Computed values

HSE06 run on La2YPt2 (P4/mbm), neutral Y-on-Pt antisite, 30-atom cell, from the pure elements (remark: doubtful: it includes the strain energy of another functional's geometry) finished: energy of formation = 4.11 eV
TM run on SnGe4SiN8 (I-4), neutral Si-on-Ge antisite, 28-atom cell, from the pure elements (remark: doubtful: it includes the strain energy of another functional's geometry) finished: energy of formation = -2.33 eV
HSE06 run on InCrGaF6 (C2), H_i[0], 27-atom simulation cell, with respect to the elemental phases finished: energy of formation = 0.86 eV
r²SCAN+SOC run on CaAg2GeSi (I4mm), Si_Ge[0], 25-atom simulation cell, with respect to the elemental phases finished: energy of formation = 0.06 eV
GGA-PBEsol run on TiTa2W5 (I4/mmm), neutral W-on-Ti antisite, 32-atom cell, from the pure elements finished: energy of formation = -0.33 eV
GGA-PBEsol run on Gd3BiO7 (Cmcm), neutral O vacancy (site 1 of 4), 44-atom cell, from the pure elements finished: energy of formation = 1.86 eV
MS0 run on WSTe, V_W[0] (12-fold site) in a sheet, 36-atom simulation cell, with respect to the elemental phases (remark: doubtful: it includes the strain energy of another functional's geometry) finished: energy of formation = 3.97 eV
SevenNet-l3i5 (machine-learned potential) run on Ta2Al (I41/amd), V_Ta[0] (next to 4 Al and 8 Ta), 24-atom simulation cell, Al-rich chemical potentials finished: energy of formation = 2.11 eV
rVV10 run on Mo2V2S5Se3 (Pm), neutral Se-on-Mo antisite (next to 6 S), 24-atom cell, from the pure elements finished: energy of formation = 4.69 eV
r²SCAN run on PbBi3Fe3TiO12 (P1), V_O[0] (site 6 of 12), 40-atom simulation cell, with respect to the elemental phases (remark: not the ground state) finished: energy of formation = 3.44 eV
vdW-DF2 run on HfNiAl5 (P4/mmm), neutral H interstitial, 28-atom cell, from the pure elements (remark: doubtful: it includes the strain energy of another functional's geometry) finished: energy of formation = 0.40 eV
GGA-PBEsol run on Sr2IrAuIn4 (Amm2), V_Ir[0], 32-atom simulation cell, with respect to the elemental phases finished: energy of formation = 0.83 eV
r²SCAN run on TaMo (P4mm), V_Ta[0] (next to 8 Mo), 24-atom simulation cell, Ta-rich chemical potentials finished: energy of formation = 4.95 eV
HSE06 run on Ba3Ir4Ge16 (Fmmm), V_Ge[0] (site 4 of 4), 46-atom simulation cell, with respect to the elemental phases (remark: doubtful: it includes the strain energy of another functional's geometry) finished: energy of formation = 1.50 eV
SevenNet-0 (machine-learned potential) run on Mg4Rh3Ni (R-3m), neutral Rh-on-Ni antisite, 32-atom cell, from the pure elements finished: energy of formation = -0.47 eV
GGA-PBEsol run on La2Rh4Ge3Si (P-4m2), V_La[0], 30-atom simulation cell, with respect to the elemental phases finished: energy of formation = 4.51 eV
r²SCAN run on Pd2AuZn (P4/mmm), neutral Pd-on-Zn antisite, 32-atom cell, from the pure elements finished: energy of formation = 1.33 eV
PET-MAD-S 1.6 (machine-learned potential) run on Cu4GaP10 (R3m), V_Cu[0] (4-fold site), 30-atom simulation cell, with respect to the elemental phases finished: energy of formation = 1.62 eV
GGA-PBEsol run on ordered Sn0.25Si0.75 (P-4m2), V_Si[0] (site 3 of 5), 24-atom simulation cell, Sn-rich chemical potentials finished: energy of formation = 2.16 eV
optPBE-vdW run on Ti3CuZn2 (P4/mmm), neutral H interstitial, 24-atom cell, from the pure elements (remark: doubtful: it includes the strain energy of another functional's geometry) finished: energy of formation = -0.34 eV
GGA-PBEsol run on ZrTaV4 (F-43m), v_V[0], 24-atom simulation cell, with respect to the elemental phases finished: energy of formation = 2.29 eV
rSCAN run on GaAlS3 (R32), neutral Al-on-Ga antisite, 40-atom cell, from the pure elements (remark: doubtful: it includes the strain energy of another functional's geometry) finished: energy of formation = -1.43 eV
GGA-PBEsol run on Ta2Ru5Al3 (P-1), Al_Ru[0] (site 2 of 3), 30-atom simulation cell, with respect to the elemental phases finished: energy of formation = 0.86 eV
rev-vdW-DF2 run on ordered CdSe0.4Te0.6 (Imm2), V_Te[0] (site 2 of 2), 30-atom simulation cell, with respect to the elemental phases (remark: doubtful: it includes the strain energy of another functional's geometry) finished: energy of formation = 2.29 eV
PET-OMat-S (machine-learned potential) run on Ca2Ru2O7 (Imma), V_Ru[0] (site 1 of 2), 44-atom simulation cell, with respect to the elemental phases finished: energy of formation = 6.77 eV
OFR2 run on Hf6ZrCN6 (R3m), C_N[0] (site 2 of 6), 56-atom simulation cell, with respect to the elemental phases (remark: doubtful: it includes the strain energy of another functional's geometry) finished: energy of formation = 1.21 eV
r²SCAN+rVV10 run on K2NaCoN6O12 (Fm-3), neutral H interstitial, 44-atom cell, from the pure elements finished: energy of formation = 0.67 eV
HSE06 run on LaIr3Zn2 (P6/mmm), B_i[0], 36-atom simulation cell, with respect to the elemental phases (remark: doubtful: it includes the strain energy of another functional's geometry) finished: energy of formation = -0.39 eV
PET-OMat-S (machine-learned potential) run on Rh3IrGe4 (Pm), V_Ge[0] (site 4 of 4), 32-atom simulation cell, with respect to the elemental phases finished: energy of formation = 2.84 eV
SevenNet-0 (machine-learned potential) run on Y6Sb2AsTe3 (P-1), V_Te[0] (site 2 of 2), 36-atom simulation cell, with respect to the elemental phases finished: energy of formation = 3.70 eV
GGA-PBEsol run on Sr2CoNbO6 (Fm-3m), neutral Sr vacancy, 40-atom cell, from the pure elements (remark: doubtful) finished: energy of formation = 6.90 eV
SevenNet-l3i5 (machine-learned potential) run on ordered Sb2Se0.5Te2.5 (Imm2), Te_Sb[0] (site 4 of 4), 30-atom simulation cell, with respect to the elemental phases finished: energy of formation = -0.19 eV